DFT results

rev-vdW-DF2 gives the band of the O-H stretch of OH bonded to Si (one mode per cell) at the reacting site before the step (O)2Hf(NEtMe)2* + H2O → (O)2Hf(NEtMe)(OH)* + HNEtMe (earlier: Hf(NEtMe)4 binds at O-H and loses NEtMe as HNEtMe, then the grafted group loses NEtMe as HNEtMe to another O-H) on amorphous SiO2 with 4.1 OH per nm² (1.5 nm² cell) (remark: such values missed their lab check in r2SCAN+rVV10; one small patch, and a learned potential made the glass) a band position (harmonic approximation) of 3700 cm⁻¹.